First-principles data

1. low quartz (silicon(IV) oxide), Mg_Si–N_O, charge -1, spin 1, about C1 symmetry, nucleus: O with 2 Si at 1.60 to 1.62 Å, 2.69 Å from the atom with the most spin: PBEsol on HSE06 geometries isotropic ¹⁷O hyperfine coupling a -0.15 MHz, axial ¹⁷O hyperfine coupling b (A∥ = a + 2b) -3.35 MHz, quadrupole coupling eQVzz/h of ¹⁷O -4.85 MHz, net spin on the atom (in its Voronoi cell) 0.044 electrons